Calculated properties

DFT (LDA) gives the (010) surface of TiTaCoAl3 (Amm2) (3.8 Å film) a theoretical band gap of 0.00 eV. DFT (LDA) gives a neutral vacant C site (VC) (site 1 of 5) in ordered Sn0.2Si0.8C (R3m) (cell size N_atoms = 40) an average nearest-neighbor outward relaxation at the defect site of 0.014 Å and a maximum host-atom displacement of 0.158 Å.